Relaxed structures from a DFT study of O on C's site at the perfect screw dislocation in SiC (F-43m)

They can include metastable forms and reference structures, such as a clean host or a free molecule. Learned potentials proposed many of the starting structures, and made any amorphous part.

The defect in the dipole's cell (C287OSi288, charge -2), relaxed in r2SCAN:
576
Lattice="16.3671 -15.1168 1.5399 15.8743 15.1168 -1.5401 0 0 12.3218" pbc="T T T"
Si 23.156 7.868 -0.744
C 10.642 7.194 -0.575
C 21.362 7.271 -0.59
Si 10.642 5.31 -0.525
Si 12.425 7.832 -0.468
Si 19.553 10.424 -0.458
C 14.235 4.707 -0.389
C 19.583 4.755 -0.444
Si 16.011 5.356 -0.384
C 16.003 7.242 -0.414
Si 17.781 7.889 -0.443
C 12.424 9.715 -0.436
C 17.773 9.777 -0.398
Si 14.198 10.364 -0.365
Si 14.261 2.82 -0.28
C 14.178 12.249 -0.249
Si 15.939 12.908 -0.218
C 10.921 -0.392 0.047
Si 26.094 0.251 0.011
Si 31.332 0.303 0.026
C 15.875 14.794 -0.019
Si 4.419 0.367 0.075
Si 23.093 0.448 0.157
C 19.778 -2.808 0.302
Si 10.878 -2.282 0.298
C 4.371 2.25 0.304
Si 27.69 2.777 0.34
Si 21.549 -2.16 0.374
C 25.892 2.097 0.438
C 9.127 -2.99 0.528
Si 6.145 2.869 0.506
Si 9.096 -4.819 0.606
C 6.143 4.757 0.583
C 23.407 -5.337 0.663
Si 24.065 5.344 0.698
C 24.066 7.23 0.744
C 7.285 -5.365 0.845
Si 7.938 5.342 0.811
C 7.944 7.231 0.766
Si 25.197 -4.745 0.91
C 22.262 4.779 0.915
Si 9.741 7.829 0.924
C 25.182 -2.824 0.986
Si 22.257 2.926 1.007
Si 20.463 7.908 0.986
C 20.461 9.796 1.038
Si 5.422 -2.141 1.147
C 8.269 -0.459 1.125
C 9.803 2.147 1.07
C 11.551 4.684 1.059
Si 13.332 5.327 1.126
Si 18.684 5.381 1.103
C 13.325 7.212 1.09
C 18.681 7.267 1.081
Si 15.103 7.86 1.127
Si 11.528 10.338 1.094
C 3.651 -2.802 1.206
Si 26.976 -2.264 1.229
C 20.495 2.244 1.204
Si 11.574 2.796 1.171
C 16.908 4.735 1.165
C 15.095 9.744 1.167
Si 16.868 10.396 1.169
C 15.161 2.193 1.296
Si 16.928 2.849 1.27
C 16.841 12.281 1.287
Si 20.493 0.354 1.442
C 26.891 -0.384 1.528
C 18.756 -0.295 1.517
Si 9.946 0.267 1.462
Si 15.221 0.306 1.5
C 13.47 -0.352 1.551
C 5.316 -0.258 1.583
Si 1.748 0.337 1.557
Si 28.679 0.277 1.579
Si 13.518 -2.237 1.746
C 15.404 -12.924 1.76
Si 17.171 -12.269 1.781
C 17.086 -2.834 1.763
Si 18.851 -2.178 1.777
C 28.602 2.161 1.827
Si 3.471 2.874 1.847
C 17.153 -10.38 1.886
Si 13.572 -9.797 1.926
Si 18.929 -9.734 1.945
Si 15.345 -7.259 1.924
C 15.338 -5.372 1.885
Si 17.113 -4.72 1.881
C 11.755 -2.889 1.854
C 11.787 -10.447 1.994
C 13.566 -7.909 1.962
C 18.927 -7.845 1.969
C 20.71 -5.315 2.013
Si 11.765 -4.773 1.962
C 22.509 -2.787 2.047
Si 8.18 -2.248 2.015
Si 9.984 -7.286 2.128
Si 20.711 -7.205 2.063
C 9.987 -5.407 2.127
Si 22.503 -4.692 2.143
Si 6.995 0.443 2.112
C 7.051 2.308 2.099
Si 24.972 2.816 2.13
C 24.979 4.701 2.172
Si 23.158 7.88 2.336
Si 6.376 -4.695 2.447
C 8.857 4.699 2.424
C 26.113 -5.409 2.465
C 6.385 -2.795 2.544
C 23.165 2.343 2.522
Si 8.858 2.806 2.491
Si 21.359 5.4 2.499
C 10.641 7.202 2.507
C 21.363 7.28 2.49
Si 24.307 -2.247 2.582
Si 23.087 0.481 2.555
C 19.581 4.76 2.635
Si 10.646 5.315 2.556
Si 12.425 7.835 2.613
Si 17.78 7.888 2.639
C 12.421 9.718 2.645
Si 19.551 10.418 2.622
C 27.888 -2.897 2.749
Si 19.591 2.875 2.743
C 14.231 4.702 2.692
Si 16.008 5.353 2.697
C 16.001 7.239 2.667
C 17.772 9.774 2.683
Si 14.196 10.366 2.717
Si 2.729 -2.177 2.811
C 12.478 2.161 2.775
C 17.825 2.225 2.828
Si 14.253 2.814 2.801
C 14.175 12.251 2.833
Si 29.651 -2.241 2.852
Si 15.937 12.909 2.866
C 21.415 -0.254 3.016
Si 12.532 0.278 3.042
Si 17.863 0.338 3.025
C 10.729 -0.375 3.133
C 29.605 -0.356 3.059
C 2.63 -0.293 3.064
C 16.119 -0.323 3.064
Si 31.352 0.305 3.096
Si 4.363 0.359 3.147
C 15.876 14.795 3.068
Si 26.07 0.271 3.175
C 18.073 -12.892 3.299
Si 14.502 -12.302 3.335
C 14.419 -2.867 3.302
Si 16.18 -2.208 3.267
C 14.476 -10.413 3.442
Si 16.254 -9.763 3.435
C 18.017 -5.339 3.448
Si 14.44 -4.752 3.416
C 19.769 -2.799 3.381
Si 10.835 -2.252 3.379
Si 21.54 -2.134 3.447
C 4.37 2.251 3.385
Si 27.697 2.798 3.432
C 19.827 -10.358 3.492
C 16.246 -7.875 3.465
Si 12.671 -7.285 3.52
Si 18.025 -7.227 3.492
C 12.667 -5.401 3.487
Si 19.797 -4.691 3.507
C 24.382 -0.452 3.482
C 25.925 2.15 3.537
Si 10.895 -9.805 3.58
Si 21.607 -9.726 3.629
C 10.89 -7.924 3.624
C 21.608 -7.845 3.635
C 9.046 -2.819 3.604
Si 6.134 2.923 3.597
C 23.409 -5.363 3.74
Si 9.068 -4.743 3.683
C 6.138 4.784 3.671
Si 23.401 -7.246 3.792
Si 24.054 5.349 3.784
C 7.945 7.232 3.849
C 24.063 7.235 3.823
C 7.281 -5.345 3.926
Si 7.942 5.347 3.894
Si 25.221 -4.817 3.983
C 22.252 4.781 4.009
Si 9.742 7.826 4.018
C 25.254 -2.985 4.055
Si 22.251 2.905 4.087
C 11.545 4.676 4.142
Si 20.459 7.907 4.068
C 20.454 9.79 4.12
Si 5.424 -2.16 4.226
C 9.783 2.119 4.175
C 16.907 4.734 4.246
Si 13.329 5.323 4.208
Si 18.682 5.382 4.186
C 13.322 7.209 4.171
C 18.679 7.266 4.162
Si 15.102 7.859 4.208
C 15.094 9.744 4.248
Si 11.525 10.336 4.182
C 3.65 -2.811 4.285
Si 27.006 -2.283 4.302
C 20.484 2.252 4.283
Si 11.564 2.782 4.261
Si 16.869 10.397 4.251
C 15.161 2.192 4.374
Si 16.927 2.848 4.351
C 16.843 12.283 4.368
Si 20.506 0.362 4.507
C 13.467 -0.355 4.6
C 27.041 -0.397 4.573
C 5.256 -0.29 4.641
C 18.75 -0.285 4.591
Si 1.752 0.337 4.65
Si 15.216 0.304 4.563
Si 28.74 0.275 4.65
Si 6.976 0.416 4.626
Si 9.9 0.242 4.721
C 15.41 -12.924 4.838
C 17.082 -2.833 4.845
Si 13.514 -2.24 4.815
Si 17.175 -12.27 4.86
C 11.751 -2.895 4.912
Si 18.846 -2.17 4.856
C 28.618 2.161 4.904
Si 3.472 2.874 4.931
C 17.154 -10.382 4.966
Si 13.576 -9.789 5.009
Si 18.929 -9.737 5.025
C 13.569 -7.902 5.045
C 18.924 -7.851 5.049
Si 15.346 -7.256 5.007
C 15.338 -5.37 4.968
Si 11.763 -4.776 5.031
Si 17.112 -4.719 4.963
C 11.798 -10.43 5.078
Si 20.707 -7.216 5.141
C 20.7 -5.33 5.089
C 22.487 -2.828 5.094
Si 9.982 -7.285 5.192
C 9.984 -5.406 5.177
Si 22.49 -4.713 5.211
C 24.366 -0.465 5.178
C 7.04 2.241 5.158
Si 24.952 2.803 5.191
Si 8.173 -2.299 5.272
C 24.968 4.698 5.252
Si 23.155 7.874 5.42
Si 6.366 -4.708 5.538
Si 24.297 -2.306 5.477
C 8.848 4.694 5.504
C 26.113 -5.421 5.565
C 6.367 -2.821 5.647
C 8.262 -0.468 5.611
C 23.148 2.274 5.569
Si 8.838 2.8 5.571
Si 10.642 5.31 5.639
Si 21.356 5.406 5.577
C 10.641 7.194 5.592
C 21.359 7.282 5.574
C 19.579 4.762 5.718
C 16.003 7.241 5.748
Si 12.424 7.832 5.696
Si 17.782 7.889 5.72
C 12.421 9.715 5.728
Si 19.554 10.423 5.705
C 27.886 -2.902 5.841
Si 19.591 2.876 5.819
C 14.236 4.707 5.774
Si 16.012 5.355 5.779
C 17.774 9.777 5.765
Si 14.195 10.365 5.799
Si 2.733 -2.171 5.894
Si 29.645 -2.241 5.939
C 12.498 2.165 5.858
C 17.823 2.226 5.912
Si 14.262 2.82 5.883
C 14.174 12.249 5.916
Si 15.935 12.908 5.947
C 16.102 -0.321 6.146
C 21.326 -0.315 6.06
Si 26.019 0.235 6.069
Si 12.617 0.278 6.121
Si 17.855 0.337 6.099
Si 23.026 0.455 6.084
C 10.922 -0.392 6.21
C 29.608 -0.357 6.156
C 2.658 -0.287 6.154
Si 31.347 0.304 6.188
Si 4.419 0.368 6.238
C 15.871 14.794 6.151
Si 16.174 -2.207 6.347
C 18.073 -12.891 6.382
Si 14.508 -12.298 6.416
C 14.41 -2.863 6.383
C 14.481 -10.411 6.522
Si 16.256 -9.762 6.515
C 16.246 -7.876 6.546
C 18.014 -5.345 6.527
Si 14.436 -4.749 6.497
C 19.758 -2.818 6.457
Si 10.879 -2.281 6.46
Si 21.527 -2.163 6.5
C 4.372 2.25 6.466
Si 27.68 2.777 6.499
C 19.827 -10.357 6.575
Si 12.667 -7.281 6.601
Si 18.024 -7.23 6.572
C 12.659 -5.395 6.569
Si 19.792 -4.701 6.585
C 25.896 2.117 6.589
Si 10.886 -9.803 6.659
Si 21.606 -9.719 6.719
C 10.881 -7.911 6.704
C 21.608 -7.839 6.719
C 9.127 -2.988 6.689
Si 6.146 2.87 6.668
C 6.143 4.758 6.745
C 23.403 -5.351 6.817
Si 9.097 -4.817 6.768
Si 23.402 -7.237 6.873
Si 24.061 5.349 6.863
C 7.943 7.235 6.929
C 24.065 7.235 6.907
C 7.286 -5.36 7.007
Si 25.197 -4.754 7.049
Si 7.938 5.346 6.974
C 25.189 -2.871 7.102
C 22.256 4.789 7.08
Si 9.737 7.839 7.089
C 9.803 2.148 7.232
Si 22.263 2.926 7.151
C 11.551 4.686 7.223
C 18.682 7.268 7.244
Si 20.464 7.907 7.153
C 20.462 9.796 7.202
Si 5.422 -2.14 7.31
C 8.27 -0.458 7.287
Si 11.575 2.798 7.334
C 16.91 4.735 7.329
Si 13.332 5.327 7.289
Si 18.686 5.382 7.268
C 13.324 7.212 7.253
Si 15.103 7.86 7.289
C 15.093 9.744 7.329
Si 11.519 10.347 7.255
Si 16.867 10.396 7.332
C 3.651 -2.802 7.369
Si 26.963 -2.254 7.369
C 20.494 2.248 7.357
Si 16.931 2.848 7.435
C 15.164 2.193 7.461
C 16.839 12.281 7.45
C 26.902 -0.379 7.623
Si 9.947 0.268 7.624
Si 20.471 0.353 7.575
C 13.472 -0.351 7.716
C 5.315 -0.257 7.746
C 18.736 -0.295 7.675
Si 1.745 0.337 7.723
Si 15.223 0.306 7.667
Si 28.663 0.273 7.71
C 15.41 -12.923 7.921
Si 17.174 -12.268 7.942
C 17.083 -2.835 7.925
Si 13.519 -2.236 7.909
Si 18.848 -2.176 7.934
C 17.155 -10.38 8.047
C 15.338 -5.372 8.047
Si 17.112 -4.72 8.042
C 11.756 -2.888 8.017
C 28.6 2.16 7.981
Si 3.472 2.876 8.009
Si 13.572 -9.795 8.086
Si 18.929 -9.733 8.106
C 13.567 -7.906 8.123
C 18.926 -7.847 8.13
Si 15.345 -7.258 8.085
Si 11.765 -4.772 8.124
C 11.79 -10.442 8.152
Si 20.709 -7.206 8.222
C 20.706 -5.321 8.17
C 22.497 -2.803 8.173
Si 8.18 -2.248 8.177
Si 9.984 -7.284 8.29
C 9.987 -5.405 8.289
Si 22.496 -4.69 8.289
Si 6.995 0.444 8.274
C 7.051 2.31 8.261
Si 24.976 2.8 8.266
C 24.981 4.696 8.328
Si 23.081 0.466 8.488
Si 23.159 7.877 8.5
C 26.103 -5.395 8.629
Si 6.377 -4.695 8.611
Si 24.3 -2.23 8.627
C 23.181 2.321 8.65
C 8.857 4.702 8.585
C 6.386 -2.795 8.706
Si 8.858 2.808 8.653
Si 10.645 5.32 8.718
Si 21.368 5.386 8.666
C 10.638 7.21 8.67
C 21.366 7.272 8.659
C 19.586 4.756 8.8
C 16.002 7.239 8.828
Si 12.423 7.839 8.774
Si 17.781 7.887 8.801
C 12.416 9.723 8.806
C 17.772 9.773 8.844
Si 19.551 10.418 8.785
C 27.872 -2.888 8.908
C 12.479 2.161 8.937
Si 19.604 2.871 8.901
C 14.232 4.702 8.854
Si 16.009 5.353 8.859
Si 14.192 10.368 8.877
Si 2.728 -2.177 8.974
Si 29.634 -2.239 9.013
C 17.835 2.224 8.995
Si 14.255 2.814 8.964
C 14.166 12.253 8.994
Si 15.931 12.909 9.027
C 24.384 -0.515 9.117
C 21.423 -0.242 9.127
C 29.567 -0.355 9.223
C 2.627 -0.294 9.228
C 16.129 -0.322 9.235
Si 12.533 0.278 9.205
Si 17.877 0.337 9.192
C 15.861 14.795 9.231
C 10.73 -0.375 9.295
Si 25.987 0.235 9.265
Si 31.329 0.304 9.262
Si 4.362 0.359 9.31
Si 16.185 -2.207 9.43
C 18.073 -12.891 9.462
Si 14.497 -12.303 9.493
C 14.422 -2.867 9.465
C 19.785 -2.793 9.538
Si 10.836 -2.252 9.541
C 4.369 2.252 9.547
C 14.477 -10.413 9.602
Si 16.254 -9.762 9.595
C 16.248 -7.874 9.626
C 12.669 -5.401 9.649
C 18.022 -5.335 9.608
Si 14.442 -4.751 9.578
Si 21.563 -2.107 9.568
Si 27.683 2.783 9.581
C 19.828 -10.355 9.654
Si 10.893 -9.808 9.736
Si 12.671 -7.285 9.68
Si 18.027 -7.224 9.652
Si 19.804 -4.682 9.663
C 25.912 2.13 9.686
Si 21.608 -9.721 9.79
C 10.891 -7.925 9.784
C 21.61 -7.838 9.796
Si 9.068 -4.744 9.845
C 9.046 -2.819 9.766
Si 6.134 2.925 9.758
C 6.138 4.787 9.832
C 23.407 -5.344 9.9
Si 24.061 5.332 9.939
Si 23.402 -7.233 9.952
C 7.944 7.241 10.01
C 24.065 7.224 9.984
C 7.281 -5.346 10.089
Si 25.212 -4.781 10.145
Si 7.942 5.352 10.055
C 25.233 -2.925 10.211
Si 22.284 2.843 10.24
C 22.269 4.739 10.174
Si 9.738 7.839 10.18
Si 20.46 7.903 10.23
C 9.783 2.119 10.335
C 11.545 4.677 10.301
Si 18.684 5.379 10.346
C 13.322 7.21 10.33
C 18.679 7.264 10.324
C 20.454 9.787 10.282
Si 11.523 10.342 10.343
C 3.651 -2.812 10.446
Si 5.424 -2.16 10.387
C 20.506 2.246 10.448
Si 11.564 2.782 10.421
C 16.909 4.733 10.407
Si 13.329 5.323 10.368
Si 15.102 7.86 10.368
C 15.094 9.745 10.407
Si 16.869 10.397 10.41
Si 26.986 -2.276 10.461
C 15.164 2.192 10.536
Si 16.931 2.848 10.512
C 16.842 12.284 10.526
Si 15.221 0.305 10.727
Si 20.564 0.368 10.652
C 13.471 -0.355 10.763
C 26.936 -0.391 10.759
C 5.257 -0.291 10.802
C 18.797 -0.285 10.765
Si 1.744 0.337 10.811
Si 28.686 0.271 10.811
Si 6.976 0.417 10.786
Si 9.9 0.242 10.882
C 15.403 -12.924 10.999
Si 17.171 -12.27 11.021
C 17.095 -2.829 11.007
Si 13.515 -2.24 10.977
Si 18.865 -2.168 11.014
C 17.154 -10.38 11.127
C 15.342 -5.369 11.129
Si 17.118 -4.716 11.123
C 11.752 -2.896 11.074
C 28.604 2.157 11.065
Si 3.47 2.875 11.092
C 11.795 -10.439 11.236
Si 13.574 -9.793 11.168
Si 18.931 -9.732 11.186
C 13.569 -7.904 11.206
C 18.93 -7.843 11.21
Si 15.348 -7.255 11.167
Si 11.763 -4.778 11.192
Si 20.714 -7.204 11.302
C 9.984 -5.409 11.339
C 20.715 -5.308 11.251
C 22.522 -2.767 11.272
C 7.04 2.242 11.318
Si 24.976 2.78 11.332
Si 9.982 -7.29 11.352
Si 22.509 -4.688 11.375
Si 8.172 -2.3 11.432
C 24.972 4.678 11.413
C 26.104 -5.395 11.731
Si 6.366 -4.71 11.699
Si 24.317 -2.288 11.66
Si 8.838 2.8 11.731
C 8.848 4.695 11.663
Si 21.362 5.39 11.729
C 6.366 -2.823 11.808
C 8.261 -0.468 11.771
C 23.192 2.187 11.759
C 27.875 -2.894 12.005
O 24.471 -0.511 12.022
C 12.497 2.164 12.017
Si 19.598 2.87 11.979
Si 2.733 -2.171 12.052
Si 29.639 -2.242 12.101
C 17.83 2.224 12.072
C 29.575 -0.356 12.319
C 2.658 -0.287 12.311
C 16.115 -0.32 12.307
C 21.427 -0.3 12.263
Si 12.616 0.278 12.28
Si 17.874 0.337 12.259
C 18.07 -12.891 12.542
C 14.413 -2.862 12.543
Si 16.18 -2.206 12.507
Si 14.501 -12.302 12.575
C 14.477 -10.414 12.683
C 19.827 -10.354 12.735
Si 16.254 -9.763 12.676
C 16.248 -7.876 12.706
Si 18.027 -7.226 12.733
C 12.66 -5.396 12.73
C 18.021 -5.34 12.689
Si 14.437 -4.749 12.658
Si 19.801 -4.694 12.748
Si 10.888 -9.81 12.816
Si 12.667 -7.283 12.761
Si 21.606 -9.716 12.88
C 10.881 -7.917 12.865
C 21.61 -7.832 12.881
Si 23.404 -7.231 13.036
